Formula, Space group, Case, Method, Result
Mn2InB2, Cmmm, -, WC, mean density of states in a window of roughly ±0.2 eV centred on EF 0.710 states/eV per atom
NbMo4Pt2Ru, P-4m2, -, r2SCAN+SOC, mean density of states in a window of roughly ±0.2 eV centred on EF 0.715 states/eV per atom
Mg3SnSe4, P4/mmm, on the lattice of Mg3SnS4, vdW-DF, mean density of states in a window of roughly ±0.2 eV centred on EF 0.026 states/eV per atom
Y2ZrP3, I4/mmm, +0.5% biaxial strain in the (001) plane, HSE06 hybrid DFT, mean density of states in a window of roughly ±0.2 eV centred on EF 0.230 states/eV per atom; energy difference ΔE with respect to the unstrained lattice 0.870 meV per atom; average of the two in-plane principal stresses (tension taken as positive) 1.354 GPa